At the r2SCAN level, BP (F-43m) (in shear on (111) along [-1-12], other stresses relaxed) shows a relative volume change at 1.4% shear strain of 0.0 %, a relative volume change at 3.5% shear strain of 0.0 %, a relative volume change at 7% shear strain of 0.1 %, a relative volume change at 10.5% shear strain of 0.1 %, a relative volume change at 14% shear strain of 0.3 % and a relative volume change at 17.5% shear strain of 0.5 %.

According to rev-vdW-DF2, solid Cr(C16H22Si2) (C16H22Si2 has SMILES C[Si](C)(c1ccccc1)[Si](C)(C)c1ccccc1) (molecular solid, orthorhombic Pnma, 4 formula units per unit cell) has a ρ_calc of 1.415 g/cm³, a min(a, b, c) of 9.690 Å, a lattice constant along the cell axis of intermediate length of 11.858 Å, a max(a, b, c) of 13.180 Å and a frequency of the lowest optical mode at the Γ point of 33 cm^-1.

At the r2SCAN level, an As-vacancy defect close to the HfO2-on-GaAs(001) interface (GaAs termination: Ga) (d = 7.6 Å from interface 1 on the GaAs side, upper GaAs (001) face with cation termination contacting HfO2, 4×Ga coordination) (remark: one site in one model; a metastable level in HSE06; the defect moves or rebonds away from this site; includes a wider rearrangement of the stack; the same calculation in HSE06 missed its lab check) shows an energy of the -2/-3 transition level relative to the valence-band edge of GaAs of 0.62 eV.

According to RPBE, diffusion of the pair of substitutional Ti and a vacancy on Al sites along the Σ5 (310)[001] symmetric tilt grain boundary in L12 Al3Sc (remark: not checked against measurements) has a migration energy along [001] of 1.68 eV and a migration energy along [1-30] of 3.05 eV.

According to r2SCAN, an In atom (bonded to 6 O; 3.06 Å from the defect) at interstitial H (charge -1; as H on metal; nearest metals In at 1.9 Å, In at 1.9 Å, In at 2.4 Å, In at 3.1 Å and In at 3.2 Å) in amorphous indium gallium oxide with an atomic In:Ga ratio of 3:1 (remark: not checked against measurements; a learned potential made the glass; usually not the lowest form at this charge; without the cell's charged background, about 0.2 eV higher per unit of positive charge; with the core hole its sign may differ) has an initial-state In 1s core-level binding energy shift relative to the In average in the defect-free film of -0.23 eV and an initial-state In 1s core-level binding energy shift relative to the same atom in the defect-free structure of -0.07 eV.

At the RPBE//r2SCAN+rVV10 level, the etch step Cl2(g) → Cl (on 1 S) + Cl (on 1 Zn) (Cl2 breaking its Cl-Cl bond) on bare zinc-blende ZnS(110) (1.22 nm² cell) (remark: not checked against measurements) shows a pre-reaction adsorption energy, negative for a bound state of 0.08 eV and a reaction energy ΔEr from the isolated reactants to the product of -0.22 eV.

At the RPBE//rev-vdW-DF2 level, CHOH(ads) → HCO(ads) + H(ads) on Al-terminated Ni2Al3(10-11) shows a barrier height from the adsorbed reactant to the transition state of 0.81 eV.

According to transition-state theory on rev-vdW-DF2//r2SCAN+rVV10, the ligand transfer O* + SOBr2 → O-SOBr* + Br*, which hands Br to a top Si atom (originally bonded to 4 O) on amorphous SiO2 with 1.4 free OH groups per square nanometre (periodic surface cell, 1.45 nm² in area) (remark: not checked against measurements; a lower path may exist; one patch of a glass that a learned potential made; the barrier may be largely the molecule's release from another site; the site is in a strained three-membered ring; the surface is metastable, as it has a lower form) has a log10 of the rate per empty site in s⁻¹ for gas-phase reactant at 1 Torr crossing the barrier at 150 °C of -12.7, a log10 of the rate per empty site in s⁻¹ for gas-phase reactant at 1 Torr crossing the barrier at 250 °C of -10.3, a log10 of the rate per empty site in s⁻¹ for gas-phase reactant at 1 Torr crossing the barrier at 350 °C of -8.6, a log10 k_ads→TS (s⁻¹) at 150 °C, adsorbed state as reactant of -6.7, a log10 k_ads→TS (s⁻¹) at 250 °C, adsorbed state as reactant of -2.9 and a log10 k_ads→TS (s⁻¹) at 350 °C, adsorbed state as reactant of -0.4.

According to DD-r2SCAN, an Al-on-As antisite defect (Al_As) in zinc-blende aluminium arsenide (F-43m) (total spin moment of 2 μB in the +2 charge state and 3 μB in the +1 charge state) (remark: one charge is never the lowest (negative U); such values missed their lab check) has a vertical optical emission energy, conduction band to defect, charge +2 before capture of 1.42 eV and an optical ionization energy (vertical) for hole detrapping from charge +2 of 0.93 eV.

According to r2SCAN, Sn on In's site next to a vacancy of Ga in CuAu-I ordered InGaAs2 (P-4m2) (an ordered alloy, in its lowest form at each charge) (remark: not checked against measurements) has a relaxation volume ΔV_rel of the -2 charge state, Fermi energy at the valence band edge of -14.3 Å3, a relaxation volume in charge state -2 with the Fermi level at the conduction band minimum of -45.1 Å3, a linear strain dependence of the formation energy under in-plane biaxial tension on (001), defect charge -2, Fermi level pinned at the valence band edge of 90 meV/%, a strain coefficient of the formation energy (tension positive) for uniaxial loading along [100] of the tetragonal cell with free lateral relaxation, most negative or least positive over orientations, charge -2, Fermi level at EV of 43 meV/% and a formation energy change per unit tensile strain under uniaxial stress along [100] (tetragonal axes), highest value over orientations, q = -2, EF at the valence band maximum of 46 meV/%.

According to rev-vdW-DF2, an ordered monolayer of the alkyne C14H26 (Ge-H* + R-C≡CH → Ge-CH=CHR*, R = dodecyl) on Ge(111), with one H on each top Ge atom (3.61 molecules per nm², 1 per cell) (remark: this kind of calculation missed its lab check) has a coating thickness t (highest atom of the surface before coating to highest atom of the monolayer, H ignored) of 12.2 Å.

According to r2SCAN, an O atom (bonded to 4 In; 3.70 Å from the defect) at an O vacancy (charge 0; the missing O was bonded to 2 In and 1 Ga; nearest metals Ga at 1.5 Å, In at 1.8 Å, In at 2.3 Å, Ga at 3.4 Å and Ga at 3.4 Å) in amorphous indium gallium oxide with an atomic In:Ga ratio of 1:2 (remark: not checked against measurements; a learned potential made the glass; with the core hole its sign may differ) has an initial-state O 1s core-level binding energy shift relative to the O average in the defect-free film of 0.11 eV and an initial-state O 1s core-level binding energy shift relative to the same atom in the defect-free structure of -0.25 eV.